Simulation summary

At the PBEsol on HSE06 geometries level, H in an interstitial position complexed with a B atom occupying a C lattice site in 4H-carborundum (4H polytype, charge -1, spin 1/2, on the quasi-cubic site of C, about Cs symmetry, nucleus: Si with 1 H at 1.68 Å, 3 C at 1.87 to 1.90 Å and 1 B at 1.98 Å, 1.68 Å from the atom with the most spin) (remark: this charge is never the stable one; the isotropic part lacks core polarization) shows an isotropic ²⁹Si hyperfine coupling a of -24.4 MHz and an axial ²⁹Si hyperfine coupling b (A∥ = a + 2b) of -3.02 MHz.
At the PBEsol on HSE06 geometries level, Ge on Si's site next to Zn on Si's site in diamond cubic Si (Fd-3m) (charge 0, spin 1, about Cs symmetry, nucleus: Si with 4 Si at 2.36 Å, 3.83 Å from the atom with the most spin, mean of 2 alike) (remark: the ground state is unsure; the isotropic part lacks core polarization) shows an isotropic ²⁹Si hyperfine coupling a of -5.25 MHz and an axial ²⁹Si hyperfine coupling b (A∥ = a + 2b) of -1.99 MHz.
According to DD-PBE0 on HSE06 geometries, Ti on Si's site in β-Si3N4 (P63/m) (charge -2, spin 1, about Cs symmetry, nucleus: Si with 4 N at 1.72 to 1.74 Å, 4.66 Å from the atom with the most spin) (remark: the isotropic part lacks core polarization) has an isotropic ²⁹Si hyperfine coupling a of -12.1 MHz and an axial ²⁹Si hyperfine coupling b (A∥ = a + 2b) of -0.67 MHz.
According to PBEsol on HSE06 geometries, C in an interstitial position in quartz (silicon dioxide) (P3_221) (charge +1, spin 1/2, about C1 symmetry, nucleus: Si with 3 O at 1.58 to 1.59 Å and 1 C at 2.00 Å, 2.64 Å from the atom with the most spin) (remark: a lower, rearranged state exists; the isotropic part lacks core polarization) has an isotropic ²⁹Si hyperfine coupling a of -165 MHz and an axial ²⁹Si hyperfine coupling b (A∥ = a + 2b) of -13.8 MHz.
At the DD-PBE0 on HSE06 geometries level, Cu on Si's site in Si2N2O (Cmc21) (charge 0, spin 3/2, about C1 symmetry, nucleus: Si with 1 O at 1.61 Å and 3 N at 1.70 to 1.75 Å, 3.11 Å from the atom with the most spin) (remark: the isotropic part lacks core polarization) shows an isotropic ²⁹Si hyperfine coupling a of 10.8 MHz and an axial ²⁹Si hyperfine coupling b (A∥ = a + 2b) of -0.31 MHz.
At the PBEsol on HSE06 geometries level, the Si vacancy complexed with a B atom occupying a Ge lattice site in zinc-blende Si0.5Ge0.5 (an ordered alloy, charge -1, spin 1, about C3v symmetry, nucleus: Si with 4 Ge at 2.40 to 2.41 Å, 6.17 Å from the atom with the most spin, mean of 3 alike) (remark: the ground state is unsure; the isotropic part lacks core polarization) shows an isotropic ²⁹Si hyperfine coupling a of -5.77 MHz and an axial ²⁹Si hyperfine coupling b (A∥ = a + 2b) of -0.61 MHz.